Calculated properties

With DD-r2SCAN, we obtain for a substitutional iron impurity at the magnesium site in periclase (MgO) (ground-state structure at each charge state q) (remark: not checked against measurements) a transition level above valence band (+1/0) of 4.20 eV, a pressure coefficient of the transition level's height above the valence band (+1/0) of 10 meV/GPa and a pressure coefficient of the transition level's depth below the conduction band (+1/0) of 55 meV/GPa.